DFT results

* CuSiO₃ in Pmma, No. 51, Si-site Fe (Fe_{Si}), 1/6 substitution: r2SCAN (remark: not the ground state) total spin moment per cell 10 μ_B, highest spin moment of any atom 3.803 μ_B
* Y-Zn-Ga compound Y₄ZnGa₃ in Imm2, No. 44, (010)-oriented surface, 10.7 Å thick film: HSE06 calculated electronic band gap 0.0 eV
* GaSF in Pnnm, No. 58, 2D form, 2-layer stack: r2SCAN+D3(BJ) (remark: doubtful) hole effective mass (harmonic mean over directions) 3.038 m_0
* tetragonal WO3 in P4/ncc, Ir substituting for W, 1 in 8: PBEsol (remark: doubtful: the moment doesn't fit the electron count, so bands are partly filled on this k-mesh) total spin moment per cell 1.444 μ_B, highest spin moment of any atom 0.473 μ_B
* Gd₂Co₂B₃C in P1, No. 1: PBEsol nearest-neighbor distance averaged over B atoms 1.615 Å
* SrNbNO2 in I4cm, (100) surface, 5.5 Å film: vdW-DF2 ionization potential (IP) 4.2 eV
* In₅GaAs₅Sb in Cm, No. 8, As-site Te (Te_{As}) (site 1 of 5), 1/15 substitution: r2SCAN (remark: doubtful) energy of substitution 0.4 eV
* BaTiO₃ (barium titanium oxide) in C2/m, No. 12, neutral vacancy on the O sublattice (V_{O}) (site 3 of 3), relative to the pure elements, supercell of 30 atoms: r2SCAN formation energy 6.0 eV
* SrMgAl4 in P-3m1, Cd substituting for Mg, 1 in 9: r2SCAN (remark: doubtful) density of states within about 0.4 eV of the Fermi energy 0.468 states/eV per atom
* Sc-Hf-Al compound Sc₄HfAl₂ in R3̄m, No. 166: r2SCAN+SOC volume 21 Å³/atom
* LiC₂HO₂ in P1̄, No. 2, O-site N (N_{O}) (site 2 of 2), 1/16 substitution: r2SCAN+D3(BJ) (remark: doubtful: the cell isn't fully relaxed) energy of substitution 4.3 eV
* Rh2O3(II)-type Ga₂O₃(100), 11.0 Å thick film: r2SCAN+D3(BJ) calculated electronic band gap 3.0 eV [expt.: bulk Ga2O3 (β, C2/m): optical gap = 4.7 eV (single crystal, (100) face, UV transmission)]
* Ti₄PdS₈ (titanium palladium sulfide) in C2/m, No. 12, neutral vacancy on the S sublattice (V_{S}) (site 2 of 3), 26-atom host supercell: PBEsol density of states within about 0.4 eV of the Fermi energy 0.456 states/eV per atom
* Zn3S2Te in P63mc: LDA calculated energy separation between the highest filled and lowest empty states 0.093 eV
* MgZn7SeTe7 in Pmm2: PET-OMat-S (machine-learned potential) bulk modulus B0 42 GPa
* TiMoGe₄ (titanium molybdenum germanide) in C2/m, No. 12, Ti-site Sc (Sc_{Ti}), 1/6 substitution: HSEsol density of states within about 0.4 eV of the Fermi energy 0.286 states/eV per atom
* Sc-Zr-Ru compound ScZr₃Ru₄ in R3̄m, No. 166, (101̄0)-oriented surface, 6.6 Å thick film: PBEsol work function φ 3.6 eV
* Pd-Al compound Pd₃Al in P4/mbm, No. 127, Al-site Ga (Ga_{Al}), 1/8 substitution: BEEF-vdW (remark: doubtful: it includes the strain energy of another functional's geometry) energy of substitution 0.6 eV
* paraelectric BaAl₂O₄, O-site H (H_{O}) (5-fold site), 1/24 substitution: r2SCAN+D3(BJ)-ATM total spin moment per cell 1 μ_B, highest spin moment of any atom 0.029 μ_B
* Fe-Pt-Pd compound Fe₅PtPd₄ in P4/mmm, No. 123: r2SCAN formation energy -0.2 eV atom⁻¹
* BaSr3Au4Sn4 in C2/m: PET-MAD-S 1.6 (machine-learned potential) (remark: doubtful: it relaxed to a cell whose proportions differ from the given one's by over 8%) formation energy -0.8 eV atom⁻¹
* GdCoSi3 in I4mm, Bi substituting for Si (5-fold site), 1 in 15: HSE06 density of states within about 0.4 eV of the Fermi energy 0.266 states/eV per atom, spin polarization ratio near the Fermi energy 5.12 %, total spin moment per cell 34.92 μ_B, highest spin moment of any atom 7.079 μ_B
* Rb-Na-Mg-Bi compound RbNaMg₂Bi₂ in P4mm, No. 99: GAM volume 37 Å³/atom
* rock-salt PbSe in Fm-3m, Ca substituting for Pb, 1 in 16: r2SCAN unit cell dimension a 6.168 Å, ⟨d⟩ from the doped site to its 6 NNs 3.021 Å, ΔV/V (per-atom volumes) -0.540 %